Simulation summary

1. Sr2Pd3ZnAlGa3 in Cm: PET-OMat-S (machine-learned potential) bulk modulus 70 GPa
2. Mn2Fe3Co6Ge in Immm: PET-OMat-S (machine-learned potential) bulk modulus 174 GPa
3. Y2NCl3 in Pbcn: PBEsol bulk modulus 67 GPa
4. WS2O in Cmme: vdW-DF3-opt1 bulk modulus 45 GPa
5. Ta5Rh4Pt in P4/mmm: MACE-MPA-0 (machine-learned potential) bulk modulus 239 GPa
6. YIrPtSi2 in P4/nmm: PET-MAD-S 1.6 (machine-learned potential) bulk modulus 152 GPa
7. CaMg2Al2N4 in Cm: PBEsol bulk modulus 133 GPa
8. AgBC4P4 in P-43m: r2SCAN bulk modulus 29 GPa
9. HfLiAu3Hg in Cm: r2SCAN bulk modulus 85 GPa
10. Cr2Pd2Ag3Au in Fmmm: SevenNet-l3i5 (machine-learned potential) (remark: doubtful: it relaxed to a cell whose proportions differ from the given one's by over 8%) bulk modulus 114 GPa
11. Rb2ReI6 in Fm-3m: SevenNet-l3i5+D3(BJ) (machine-learned potential) (remark: not the ground state) bulk modulus 14 GPa
12. SrCuO2 in Cmmm: r2SCAN bulk modulus 124 GPa